First-principles data

β-O<sub>5</sub>V<sub>2</sub> was studied in r2SCAN+rVV10 (remark: no self-trapped carrier was found), where its electron self-trapping energy equals 0.00 eV and its energy gain from electron self-localization on a metal or metalloid atom equals 0.00 eV. Within r²SCAN, KVO<sub>3</sub>·H<sub>2</sub>O (space group Pnma, orthorhombic) is found to have an electron self-trapping energy of 0.98 eV, a depth of the electron polaron state below the conduction band minimum of 2.14 eV and an E<sub>CBM</sub> − E<sub>level</sub> for an electron self-trapped on vanadium of 2.14 eV. Within r²SCAN, AlLi<sub>7</sub>Nb<sub>2</sub>O<sub>10</sub> (space group P-1, triclinic) is found to have an electron self-trapping energy of 1.03 eV, a depth of the electron polaron state below the conduction band minimum of 2.33 eV and an E<sub>CBM</sub> − E<sub>level</sub> for an electron self-trapped on niobium of 2.33 eV. TlGaO3 (space group C2/m) was studied in r²SCAN (remark: no self-trapped carrier was found), where its electron self-trapping energy equals 0.00 eV. O<sub>4</sub>Sn<sub>2</sub>Ti (space group P4<sub>2</sub>/mbc, tetragonal) was studied in r²SCAN, where its electron self-trapping energy equals 0.31 eV and its depth of the electron polaron state below the conduction band minimum equals 0.98 eV. natisite-type GeNa<sub>2</sub>O<sub>5</sub>Ti was studied in r²SCAN, where its electron self-trapping energy equals 0.99 eV, its depth of the electron polaron state below the conduction band minimum equals 2.11 eV and its energy gain from electron self-localization on a metal or metalloid atom equals 0.99 eV. pyrochlore Lu<sub>2</sub>O<sub>7</sub>Ti<sub>2</sub> was studied in r²SCAN, where its electron self-trapping energy equals 0.49 eV and its depth of the electron polaron state below the conduction band minimum equals 1.33 eV. rhombohedral perovskite KNbO<sub>3</sub> was studied in r²SCAN (remark: no self-trapped carrier was found), where its electron self-trapping energy equals 0.00 eV.